Computed values

Experiment gives SiO2 (amorphous, fused silica) a mean surface energy of 0.3 J/m² (approximate, solid-vapour). According to SevenNet-0 (machine-learned potential), a (001)-oriented α-cristobalite silicon(IV) oxide surface (5.3 Å thick layer) has a surface energy of 1.91 J/m2. According to PBE+D3, a (100)-oriented monoclinic GeSiO4 surface (space group C2/m) (13.1 Å thick layer) has an ionization energy of 6.34 eV. According to RPBE, a (010)-oriented monoclinic AuCu3Sn4 surface (space group C2/m) (6.3 Å thick layer) has a work function of 4.07 eV. At the PBE level, the (11-20) face of nickeline (nickel monoarsenide) (space group P6_3/mmc) (11.0 Å thick layer) shows a mean distance to the nearest neighbour of 2.381 Å, a distance between the film's outermost nuclei of 9.250 Å and a shortest distance between two atoms of 2.308 Å.